Task: estimate the r²SCAN result for Al2CuZr5 (No. 55).
Answer: reflectivity for light of wavelength 450 nm 51 %, reflectivity for light of wavelength 550 nm 54 %, reflectivity for light of wavelength 633 nm 56 % and reflectivity for light of wavelength 650 nm 57 %

Q: What does r²SCAN give for In2Pt2Sc (No. 59)?
A: The reflectivity for light of wavelength 450 nm is 45 %, the reflectivity for light of wavelength 550 nm is 52 %, the reflectivity for light of wavelength 633 nm is 51 % and the reflectivity for light of wavelength 650 nm is 51 %.

Q: What does r²SCAN give for Ga10PdBa2 (No. 139)?
A: The reflectivity for light of wavelength 450 nm is 58 %, the reflectivity for light of wavelength 550 nm is 57 %, the reflectivity for light of wavelength 633 nm is 57 % and the reflectivity for light of wavelength 650 nm is 58 %.

Task: estimate the r²SCAN result for IrRh2Cr (No. 123).
Answer: reflectivity for light of wavelength 450 nm 69 %, reflectivity for light of wavelength 550 nm 72 %, reflectivity for light of wavelength 633 nm 73 % and reflectivity for light of wavelength 650 nm 74 %

Q: What does r²SCAN give for Mg2AgGa5 (I4/mmm)?
A: The reflectivity for light of wavelength 450 nm is 84 %, the reflectivity for light of wavelength 550 nm is 86 %, the reflectivity for light of wavelength 633 nm is 87 % and the reflectivity for light of wavelength 650 nm is 87 %.

Task: estimate the r²SCAN result for W4MoCr (P4/mmm).
Answer: reflectivity for light of wavelength 450 nm 58 %, reflectivity for light of wavelength 550 nm 56 %, reflectivity for light of wavelength 633 nm 57 % and reflectivity for light of wavelength 650 nm 57 %

Task: estimate the r²SCAN result for Pt5ZrSb (No. 123).
Answer: reflectivity for light of wavelength 450 nm 67 %, reflectivity for light of wavelength 550 nm 63 %, reflectivity for light of wavelength 633 nm 55 % and reflectivity for light of wavelength 650 nm 54 %

Task: estimate the r²SCAN result for Ca3Cu2Sn4 (C2/m).
Answer: reflectivity for light of wavelength 450 nm 52 %, reflectivity for light of wavelength 550 nm 47 %, reflectivity for light of wavelength 633 nm 48 % and reflectivity for light of wavelength 650 nm 47 %

Task: estimate the r²SCAN result for Pd5Rh4Si4 (No. 87).
Answer: reflectivity for light of wavelength 450 nm 48 %, reflectivity for light of wavelength 550 nm 53 %, reflectivity for light of wavelength 633 nm 56 % and reflectivity for light of wavelength 650 nm 56 %

Q: What does r²SCAN give for Pt7YGe2 (No. 139)?
A: The reflectivity for light of wavelength 450 nm is 57 %, the reflectivity for light of wavelength 550 nm is 54 %, the reflectivity for light of wavelength 633 nm is 56 % and the reflectivity for light of wavelength 650 nm is 56 %.

Q: What does r²SCAN give for CuNbHf (No. 129)?
A: The reflectivity for light of wavelength 450 nm is 53 %, the reflectivity for light of wavelength 550 nm is 54 %, the reflectivity for light of wavelength 633 nm is 54 % and the reflectivity for light of wavelength 650 nm is 54 %.

Task: estimate the r²SCAN result for NiErB4 (No. 139).
Answer: reflectivity for light of wavelength 450 nm 43 %, reflectivity for light of wavelength 550 nm 49 %, reflectivity for light of wavelength 633 nm 51 % and reflectivity for light of wavelength 650 nm 51 %

Task: estimate the r²SCAN result for Sc8C5 (No. 12).
Answer: reflectivity for light of wavelength 450 nm 34 %, reflectivity for light of wavelength 550 nm 37 %, reflectivity for light of wavelength 633 nm 41 % and reflectivity for light of wavelength 650 nm 43 %

Q: What does r²SCAN give for Ga8PtPd2 (No. 12)?
A: The reflectivity for light of wavelength 450 nm is 63 %, the reflectivity for light of wavelength 550 nm is 65 %, the reflectivity for light of wavelength 633 nm is 68 % and the reflectivity for light of wavelength 650 nm is 68 %.

Q: What does r²SCAN give for Sn3Pd12Si (No. 123)?
A: The reflectivity for light of wavelength 450 nm is 63 %, the reflectivity for light of wavelength 550 nm is 68 %, the reflectivity for light of wavelength 633 nm is 68 % and the reflectivity for light of wavelength 650 nm is 67 %.

Task: estimate the r²SCAN result for Sc3MgRh2 (P4/mmm).
Answer: reflectivity for light of wavelength 450 nm 35 %, reflectivity for light of wavelength 550 nm 45 %, reflectivity for light of wavelength 633 nm 54 % and reflectivity for light of wavelength 650 nm 54 %

Task: estimate the r²SCAN result for Pd2YLiP2 (No. 164).
Answer: reflectivity for light of wavelength 450 nm 27 %, reflectivity for light of wavelength 550 nm 25 %, reflectivity for light of wavelength 633 nm 40 % and reflectivity for light of wavelength 650 nm 45 %

Task: estimate the r²SCAN result for MgPd4Sn2 (R-3m).
Answer: reflectivity for light of wavelength 450 nm 32 %, reflectivity for light of wavelength 550 nm 55 %, reflectivity for light of wavelength 633 nm 72 % and reflectivity for light of wavelength 650 nm 76 %

Task: estimate the r²SCAN result for Ag2NdGe2 (No. 139).
Answer: reflectivity for light of wavelength 450 nm 46 %, reflectivity for light of wavelength 550 nm 46 %, reflectivity for light of wavelength 633 nm 47 % and reflectivity for light of wavelength 650 nm 48 %

Q: What does r²SCAN give for Sn3Ga4Au4 (No. 71)?
A: The reflectivity for light of wavelength 450 nm is 80 %, the reflectivity for light of wavelength 550 nm is 79 %, the reflectivity for light of wavelength 633 nm is 80 % and the reflectivity for light of wavelength 650 nm is 80 %.

Q: What does r²SCAN give for Tc2Zr (No. 194)?
A: The reflectivity for light of wavelength 450 nm is 61 %, the reflectivity for light of wavelength 550 nm is 62 %, the reflectivity for light of wavelength 633 nm is 67 % and the reflectivity for light of wavelength 650 nm is 68 %.

Q: What does r²SCAN give for La2AuGa3Al4 (P-4m2)?
A: The reflectivity for light of wavelength 450 nm is 57 %, the reflectivity for light of wavelength 550 nm is 60 %, the reflectivity for light of wavelength 633 nm is 61 % and the reflectivity for light of wavelength 650 nm is 61 %.

Q: What does r²SCAN give for CuPt5Nb (No. 123)?
A: The reflectivity for light of wavelength 450 nm is 65 %, the reflectivity for light of wavelength 550 nm is 60 %, the reflectivity for light of wavelength 633 nm is 55 % and the reflectivity for light of wavelength 650 nm is 54 %.

Task: estimate the r²SCAN result for Co3FeZr4 (No. 139).
Answer: reflectivity for light of wavelength 450 nm 50 %, reflectivity for light of wavelength 550 nm 49 %, reflectivity for light of wavelength 633 nm 50 % and reflectivity for light of wavelength 650 nm 49 %

Task: estimate the r²SCAN result for In2PdMg3 (No. 65).
Answer: reflectivity for light of wavelength 450 nm 77 %, reflectivity for light of wavelength 550 nm 82 %, reflectivity for light of wavelength 633 nm 81 % and reflectivity for light of wavelength 650 nm 81 %

Task: estimate the r²SCAN+rVV10 result for Sn4SbSe3 (No. 139).
Answer: reflectivity for light of wavelength 450 nm 68 %, reflectivity for light of wavelength 550 nm 64 %, reflectivity for light of wavelength 633 nm 62 % and reflectivity for light of wavelength 650 nm 62 %

Q: What does r²SCAN give for Pd2TmSi2 (No. 139)?
A: The reflectivity for light of wavelength 450 nm is 44 %, the reflectivity for light of wavelength 550 nm is 53 %, the reflectivity for light of wavelength 633 nm is 59 % and the reflectivity for light of wavelength 650 nm is 59 %.

Task: estimate the r²SCAN result for InZn2Y (No. 51).
Answer: reflectivity for light of wavelength 450 nm 59 %, reflectivity for light of wavelength 550 nm 60 %, reflectivity for light of wavelength 633 nm 60 % and reflectivity for light of wavelength 650 nm 60 %

Task: estimate the r²SCAN result for TaTiSc2N4 (No. 10).
Answer: reflectivity for light of wavelength 450 nm 22 %, reflectivity for light of wavelength 550 nm 65 %, reflectivity for light of wavelength 633 nm 78 % and reflectivity for light of wavelength 650 nm 79 %

Task: estimate the r²SCAN result for Pd5Mg3 (No. 65).
Answer: reflectivity for light of wavelength 450 nm 57 %, reflectivity for light of wavelength 550 nm 63 %, reflectivity for light of wavelength 633 nm 65 % and reflectivity for light of wavelength 650 nm 65 %

Q: What does r²SCAN give for SnNb4B3 (No. 194)?
A: The reflectivity for light of wavelength 450 nm is 50 %, the reflectivity for light of wavelength 550 nm is 51 %, the reflectivity for light of wavelength 633 nm is 50 % and the reflectivity for light of wavelength 650 nm is 49 %.

Q: What does r²SCAN give for InMgGe (No. 189)?
A: The reflectivity for light of wavelength 450 nm is 73 %, the reflectivity for light of wavelength 550 nm is 72 %, the reflectivity for light of wavelength 633 nm is 71 % and the reflectivity for light of wavelength 650 nm is 72 %.